Calculated properties

- a shorted capacitor of polar (Pca21) ZrO2 (001) between Co-ended CoSi2(001) electrodes, 8 cation planes thick, fluorite-type CoSi2 strained to fit the film, abrupt single-domain model, polarization counted from cubic fluorite, at the interface that the polarization points toward: r2SCAN+rVV10 (remark: not checked against measurements; the film reconstructed here) interfacial Zr–Si contact density (Zr in the film, Si in the electrode) 3.8 per nm², min. contact length (film Zr to electrode Si) 3.43 Å, mean contact distance d(Zr_film–Si_electrode) 3.43 Å